[MACE-MPA-0 (machine-learned potential)] Au2CuSbSe4 (I-42m), at 0.5 GPa: volume = 26 Å³/atom
[r²SCAN] Mg2ZnAs2 (P3m1), -2.25% biaxial strain in the (0001) plane: volume = 19 Å³/atom
[HSE] NbCrSr₂O₆ (C2/m), uniaxially strained by +1% along [010] (remark: not the ground state): volume = 12 Å³/atom
[r²SCAN] AuCs₂I (Cmcm): volume = 50 Å³/atom
[PET-OMat-S (machine-learned potential)] MgAgGaS3 (Cm): volume = 23 Å³/atom
[r2SCAN-L] FeBa₂SbO₆ (Fm3̄m) (remark: not the ground state): volume = 13 Å³/atom
[LC-ωPBE] AgHg2InTeSe3 (Cm): volume = 29 Å³/atom
[r2SCAN+SOC] AuCuBa₂ (P6₃/mmc): volume = 38 Å³/atom